Computed values

crystal; space group; functional; result
KCuPO4; Cmce; r2SCAN+U; "K 3p orbital occupancy per atom 6.0; normalized first moment of the occupied K 3p projected density of states about the VBM -11.26 eV; Cu 3d orbital occupancy per atom 9.2; normalized first moment of the occupied Cu 3d projected density of states about the VBM -3.46 eV; P 3p orbital occupancy per atom 1.1; normalized first moment of the occupied P 3p projected density of states about the VBM -5.01 eV"
manganese tin oxide Mn₂Sn₃O₈; C2/m, monoclinic; r2SCAN+U; "electron effective mass m_n* (density of states) 0.31 mₑ; effective conduction band density of states (300 K) 4.3e+18 cm⁻³; energy of the next same-spin conduction band above the lowest conduction band 1.98 eV; effective mass of a hole (m*_h) 2.3 mₑ; hole density-of-states effective mass 3.8 mₑ; N_v at 300 K 1.9e+20 cm⁻³"
Ti-Ru-Sn compound Ti₃Ru₂Sn₃; P6̄2m, hexagonal; r²SCAN; formation enthalpy -0.4 eV per atom
Pb₂OICl; Cmme, orthorhombic; r2SCAN+rVV10; "distance to the convex hull 7 meV per atom; E_coh 3.57 eV per atom; volumetric mass density 7.32 g/cm3; formation energy with SOC -1.093 eV per atom"